DFT results

| Formula | Case | Functional | Remark | Energy required to desorb the gaseous product [eV] |
|---|---|---|---|---|
| α-cristobalite SiO2(101) with 4.9 single silanols per nm² | reaction O-Sb(OEt)2* + Sb(SiMe3)3 → O-Sb(OEt)(Sb(SiMe3)2)* + SiMe3(OEt) (ligand swap with a co-reactant; following O-H* + Sb(OEt)3 → O-Sb(OEt)2* + EtOH; the grafted Sb is bonded to one O of the surface), 1.63 nm² cell | ωB97M-V//r2SCAN+rVV10 | not checked against measurements; includes a rearrangement after desorption | -0.26 |